compound; symmetry; system; method; remark; result
CaAuGe (calcium gold germanide); P6₃/mmc; in the CaPtGe lattice; r2SCAN; -; "density of states within about 0.2 eV of the Fermi level 0.717 states/eV per atom; Drude plasma energy (mean over directions) 5.475 eV; Drude plasma energy (in the basal plane) 5.996 eV; Drude plasma energy (along c) 4.247 eV; resistivity times mean free path, ρλ (mean over directions) 10.73 10⁻¹⁶ Ω m²; resistivity times mean free path, ρλ (in the basal plane) 10.23 10⁻¹⁶ Ω m²"
Hf2Ge; I4/mcm; +4.5% shear strain between [001] and [110]; r2SCAN; -; "density of states within about 0.2 eV of the Fermi level 0.328 states/eV per atom; energy relative to the unstrained cell 14.43 meV/atom; shear stress 5.353 GPa"
intermetallic Ti₃NbCu₂; P4/mmm; in the Ti₃NbPd₂ lattice; PBEsol+SOC; -; "density of states within about 0.2 eV of the Fermi level 1.363 states/eV per atom; largest spin moment on one atom 0.550 μB; largest orbital moment on one atom, in size 0.003 μB"
intermetallic Nb₂PtPd; I4/mmm; in the Nb₂PtNi lattice; WC; -; "density of states within about 0.2 eV of the Fermi level 0.641 states/eV per atom; mean Fermi velocity 5.778 10⁵ m/s"
HfTa2N; P4/nmm; at 6 GPa; r2SCAN+D3(BJ); -; density of states within about 0.2 eV of the Fermi level 0.609 states/eV per atom
BaRhAl2; R-3m; -; HSE06; -; "density of states within about 0.2 eV of the Fermi level 0.610 states/eV per atom; mean Fermi velocity 5.270 10⁵ m/s"
intermetallic Ag₅Sn; R32; -; HSE12; -; density of states within about 0.2 eV of the Fermi level 0.235 states/eV per atom
InAl4N4Sb; R3m; -; rev-vdW-DF2; -; density of states within about 0.2 eV of the Fermi level 0.134 states/eV per atom
intermetallic ZrAgCd₂; P4/mmm; in the ZrAgIn₂ lattice; PBEsol; -; "density of states within about 0.2 eV of the Fermi level 1.020 states/eV per atom; mean Fermi velocity 3.433 10⁵ m/s; Drude plasma energy (mean over directions) 4.541 eV; Drude plasma energy (in the basal plane) 4.464 eV; Drude plasma energy (along c) 4.691 eV; resistivity times mean free path, ρλ (mean over directions) 10.16 10⁻¹⁶ Ω m²"
CeFeGe₃ (cerium iron germanide); I4mm; ε_[001] = -1%, uniaxial; rSCAN; doubtful: the average over energy may be far from the value at the Fermi level itself, and can even change the other way; density of states within about 0.2 eV of the Fermi level 0.909 states/eV per atom
intermetallic SrPdAg₄; P-6m2; -; SG4; -; density of states within about 0.2 eV of the Fermi level 0.291 states/eV per atom
BaPd2Au; R-3m; -; rev-vdW-DF2; -; "density of states within about 0.2 eV of the Fermi level 0.389 states/eV per atom; mean Fermi velocity 7.418 10⁵ m/s"
Mo3N; R-3c; on the lattice of Ti3N; PBEsol; -; density of states within about 0.2 eV of the Fermi level 0.735 states/eV per atom
intermetallic Cu₃Al₅; Pmm2; -; HSE06; -; density of states within about 0.2 eV of the Fermi level 0.267 states/eV per atom
ReCrB2; Amm2; -; HSEsol; -; "density of states within about 0.2 eV of the Fermi level 0.414 states/eV per atom; mean Fermi velocity 5.782 10⁵ m/s"
VS2; R-3m; +0.8% biaxial strain in the (0001) plane; r2SCAN+D3(BJ); -; "density of states within about 0.2 eV of the Fermi level 0.328 states/eV per atom; mean Fermi velocity 2.816 10⁵ m/s; spin polarisation near the Fermi level 12.14 %; largest spin moment on one atom 0.952 μB; energy relative to the unstrained cell 1.926 meV/atom; mean in-plane stress, positive in tension -1.387 GPa"
ZnHf₄GeC₂; P-6m2; in the Hf₄AuGeC₂ lattice; HSE06; doubtful: the average over energy may be far from the value at the Fermi level itself, and can even change the other way; density of states within about 0.2 eV of the Fermi level 0.303 states/eV per atom
Co₂YSiP; I4mm; -; PBEsol; -; "density of states within about 0.2 eV of the Fermi level 0.721 states/eV per atom; spin polarisation near the Fermi level 23.53 %; largest spin moment on one atom 0.246 μB"
intermetallic HfIr₂Ga; I4/mmm; -; HSE06; -; "density of states within about 0.2 eV of the Fermi level 0.173 states/eV per atom; mean Fermi velocity 10.85 10⁵ m/s"
HfS (hafnium sulfide); F-43m; -; r2SCAN; -; "density of states within about 0.2 eV of the Fermi level 1.117 states/eV per atom; mean Fermi velocity 3.416 10⁵ m/s; energy relative to the P-6m2 structure 791.0 meV/atom"
TaIrNiZn; I-4m2; -; PBEsol; -; "density of states within about 0.2 eV of the Fermi level 0.436 states/eV per atom; mean Fermi velocity 1.970 10⁵ m/s; shear modulus (Hill average) 72.29 GPa; Young's modulus (Hill average) 197.2 GPa; elastic constant C11 266.0 GPa; elastic constant C12 227.4 GPa"
intermetallic Ag₂CuAl; P2/m; -; PBEsol; -; "density of states within about 0.2 eV of the Fermi level 0.299 states/eV per atom; mean Fermi velocity 9.344 10⁵ m/s; shear modulus (Hill average) 38.46 GPa; Young's modulus (Hill average) 104.8 GPa; Drude plasma energy (mean over directions) 7.674 eV; resistivity times mean free path, ρλ (mean over directions) 9.283 10⁻¹⁶ Ω m²"
KCsAl₂Si₂ (potassium cesium aluminum silicide); P4mm; -; HSE06; -; density of states within about 0.2 eV of the Fermi level 0.078 states/eV per atom
HfMoC₂ (hafnium molybdenum carbide); P6₃/mmc; -; r2SCAN+SOC; -; density of states within about 0.2 eV of the Fermi level 0.031 states/eV per atom